- CH3 adsorbed on Si-terminated PtSi(011) (axes b < a < c) precovered with 3.8 CH2CHCH2 per nm², surface cell area 1.58 nm²: r2SCAN+rVV10//rev-vdW-DF2 (remark: the same calculation in rev-vdW-DF2 missed its lab check on clean surfaces) adsorption energy ΔE_ads (exothermic negative) -2.47 eV, change in adsorption energy relative to the clean surface (positive = weaker binding) 0.61 eV